compound; case; method; remark; mean length of the stretching bonds [Å]
amorphous SiO2 surface model (OH coverage = 4.1 nm⁻²); "band of the Si-O stretch of OH bonded to Si (mixed with the motion of the slab's own bonds; the 2nd highest in wavenumber of 3 such; 2 modes per cell) at the reacting site after the step O-H* + HfCl4 → O-HfCl3* + HCl, slab model with a cell area of 1.5 nm²"; rev-vdW-DF2; "one small patch, and a learned potential made the glass; the product may have lower forms"; 1.623